Simulation summary

Q: What does r2SCAN meta-GGA give for W at the Cu(111)/TaN(0001) coincidence interface with Ta-terminated WC-type TaN (solute on the most open Cu site, one per 0.66 nm², 4:3 cell match, 30° rotation, TaN strain -0.6% and -0.6%) (remark: not checked against measurements; an idealized interface, with no sites tried inside the TaN)?
A: The solute segregation energy, referenced to a substitutional site in bulk Cu (negative values favour segregation) is -1.12 eV.

Task: estimate the r2SCAN meta-GGA result for rhodium at the coincidence-lattice interface of copper (111) with the (0001) face of β-phase Si₃N₄ (solute at the most stable interstitial site, one per 0.50 nm², 9:1 coincidence cell, 0° rotation, Si₃N₄ strained by -0.3% and -0.3%) (remark: not checked against measurements; an idealized interface, with no sites tried inside the Si3N4).
Answer: solute segregation energy, referenced to a substitutional site in bulk Cu (negative values favour segregation) 0.65 eV

Q: What does RPBE give for tantalum at the Σ7 (321)[1̄11] symmetric tilt grain boundary in fcc copper (A = 0.96 nm² per solute) (remark: the same calculation in r2SCAN missed its lab check)?
A: The solute binding energy at the most stable site relative to a substitutional site in bulk Cu, negative if bound is -0.59 eV.

Task: estimate the r2SCAN meta-GGA result for Nb at the coincidence interface of Cu(111) with Si-terminated 3C-SiC(111) (substituting for Cu 1.0 Å from the interface plane, one solute atom per 0.72 nm², matched at 13:9 surface cells, rotated by 13.9°, SiC strained by -1.4% and -1.4%) (remark: not checked against measurements; an idealized interface, with no sites tried inside the SiC).
Answer: solute segregation energy, referenced to a substitutional site in bulk Cu (negative values favour segregation) -1.22 eV